DFT results

TaLa4N5 (space group I4/m) / r²SCAN / energy width of the hyperbolic regime: 0.00 eV / chroma in the L*a*b* color space: 11 / perceptual lightness L*: 54 / redness (a*): -2 / b*: -11 / lowest plasma energy E_p over electric-field directions: 3.13 eV
CaMgNi4 (space group F-43m) / r²SCAN / energy width of the hyperbolic regime: 0.00 eV / chroma in the L*a*b* color space: 10 / perceptual lightness L*: 82.6 / redness (a*): -2 / b*: 10 / lowest plasma energy E_p over electric-field directions: 3.36 eV
Sn7Sc3 (space group Cmmm) / r²SCAN / energy width of the hyperbolic regime: 0.00 eV / chroma in the L*a*b* color space: 1 / perceptual lightness L*: 84 / redness (a*): 1 / b*: 0.0 / lowest plasma energy E_p over electric-field directions: 2.86 eV
Sn2Co (space group I4/mcm) / r²SCAN / energy width of the hyperbolic regime: 0.00 eV / chroma in the L*a*b* color space: 3 / perceptual lightness L*: 77 / redness (a*): 2 / b*: -1 / lowest plasma energy E_p over electric-field directions: 3.73 eV
T2-V5SiB2 / r²SCAN / energy width of the hyperbolic regime: 0.00 eV / chroma in the L*a*b* color space: 3 / perceptual lightness L*: 77 / redness (a*): 3 / b*: 1 / lowest plasma energy E_p over electric-field directions: 2.93 eV
Mn2CoAl (space group F-43m) / r²SCAN / energy width of the hyperbolic regime: 0.00 eV / chroma in the L*a*b* color space: 5 / perceptual lightness L*: 77.8 / redness (a*): -2 / b*: 4 / flat-surface solar absorptance: 47 %
Sn2Ni2Sr (space group P4/nmm) / r2SCAN+rVV10 / energy width of the hyperbolic regime: 0.00 eV / chroma in the L*a*b* color space: 11 / perceptual lightness L*: 76 / redness (a*): 6 / b*: 9 / lowest plasma energy E_p over electric-field directions: 3.26 eV
Sc4CP2 (space group Pbam) / r²SCAN / energy width of the hyperbolic regime: 0.00 eV / chroma in the L*a*b* color space: 4 / perceptual lightness L*: 66 / redness (a*): -4 / b*: 0.0 / lowest plasma energy E_p over electric-field directions: 1.80 eV
ordered ZrIn0.8Al0.2 (space group P4/mmm) / r²SCAN / energy width of the hyperbolic regime: 0.00 eV / chroma in the L*a*b* color space: 3 / perceptual lightness L*: 73 / redness (a*): 3 / b*: 0.0 / lowest plasma energy E_p over electric-field directions: 2.51 eV
BiAgTe2 (space group R-3m) / r²SCAN / energy width of the hyperbolic regime: 0.00 eV / chroma in the L*a*b* color space: 2 / perceptual lightness L*: 90 / redness (a*): -1 / b*: -1 / flat-surface solar absorptance: 33 %
MnV2Ti (space group Immm) / r²SCAN / energy width of the hyperbolic regime: 0.00 eV / chroma in the L*a*b* color space: 1 / perceptual lightness L*: 81.4 / redness (a*): 0.00 / b*: -1 / lowest plasma energy E_p over electric-field directions: 4.21 eV
Mo5As4 (space group I4/m) / r²SCAN / energy width of the hyperbolic regime: 0.00 eV / chroma in the L*a*b* color space: 3 / perceptual lightness L*: 75 / redness (a*): 3 / b*: 0.0 / lowest plasma energy E_p over electric-field directions: 2.40 eV
La4IrSe3 (space group Cmmm) / r²SCAN / energy width of the hyperbolic regime: 0.00 eV / chroma in the L*a*b* color space: 13 / perceptual lightness L*: 58 / redness (a*): -5 / b*: -12 / lowest plasma energy E_p over electric-field directions: 2.02 eV
CuNiSb2 (space group P-3m1) / r²SCAN / energy width of the hyperbolic regime: 0.00 eV / chroma in the L*a*b* color space: 8 / perceptual lightness L*: 85 / redness (a*): 2 / b*: 8 / lowest plasma energy E_p over electric-field directions: 5.18 eV
NiAs-type ScTe (space group P6_3/mmc) / r2SCAN+rVV10 / energy width of the hyperbolic regime: 0.00 eV / chroma in the L*a*b* color space: 7 / perceptual lightness L*: 54.8 / redness (a*): 7 / b*: -3 / lowest plasma energy E_p over electric-field directions: 2.76 eV
Ni3Ca4C5 (space group C2/m) / r²SCAN / energy width of the hyperbolic regime: 0.00 eV / chroma in the L*a*b* color space: 4 / perceptual lightness L*: 65.7 / redness (a*): -1 / b*: 4 / lowest plasma energy E_p over electric-field directions: 0.98 eV